Simulation summary

We ran r2SCAN+rVV10 on the (100) surface of Rb2MgO2 in Ibam and found that its surface energy is 0.57 J/m².